Simulation summary

crystal, space group, case, functional, remark, result
Pt-Pd-Cu compound Pt₄PdCu₄, "I4/mmm, no. 139", "(100) facet, 8.0 Å thick film", DFT (r2SCAN), -, mean nearest-neighbor separation 2.563 Å; slab thickness between the outermost nuclei 6.571 Å; minimum atomic pair distance r_min 2.448 Å
W₂O₃ (tungsten sesquioxide), "R3̄c, no. 167", -, hybrid DFT (HSE06), -, average DOS within approximately ±0.4 eV of the Fermi level 0.070 states/eV per atom
Ti₂NbSb (titanium niobium antimonide), "P4/mmm, no. 123", -, DFT (r2SCAN), -, formation enthalpy -0.4 eV per atom
Pb2Cd2SnSe5, C2/m, "neutral H interstitial, 30-atom cell", vdW-DF3-opt2, -, calculated largest eigenvalue gap in the neighborhood of the Fermi level 0.239 eV; calculated electronic gap between occupied and empty levels 0.000 eV
Na₅HCl₂F₂, "C2/m, no. 12", -, vdW-DF2, doubtful: it includes the strain energy of another functional's geometry, enthalpy of mixing ΔH_mix from the C2/m end members Na₅HF₄ and Na₅HCl₄ 54.04 meV/atom
ordered In₀.₈Al₀.₂N, "R3m, no. 160", "nitrogen-site oxygen (site 5 of 5), sublattice concentration 1/15", DFT (r2SCAN), doubtful, ΔE_sub -2.3 eV
Zr₄GaSnN₂ (zirconium gallium tin nitride), "P6̄m2, no. 187", "neutral antisite gallium on the zirconium sublattice (site 1 of 2), 32-atom simulation cell", HSE12s, -, average DOS within approximately ±0.4 eV of the Fermi level 0.348 states/eV per atom
YScO3, R-3, "(10-11) surface, 4.5 Å film", r2SCAN+D3(BJ)-ATM, -, electron affinity χ 1.0 eV
BiNbO₄ (bismuth orthoniobate), "I4₁/a, no. 88", "(101) facet, 9.6 Å thick film", r2SCAN+rVV10, -, electron affinity χ 2.8 eV
Nb-Ni-Pt compound Nb₈Ni₃Pt, "C2/m, no. 12", -, DFT (r2SCAN), -, average DOS within approximately ±0.4 eV of the Fermi level 0.808 states/eV per atom; enthalpy of mixing ΔH_mix from the Fmmm end members Nb₂Pt and Nb₂Ni -0.365 meV/atom
Ru-Cu-Pt-Al compound Ru₂Cu₃Pt₅Al₄, "Amm2, no. 38", -, MACE-MPA-0 (machine-learned potential), -, average volume per atom 14 A^3/atom
HfTaC₂ (hafnium tantalum carbide), "P4/nmm, no. 129", "(110) facet, 4.5 Å thick film", r2SCAN+SOC, doubtful: it includes the strain energy of another functional's geometry, surface energy 1.9 J/m^2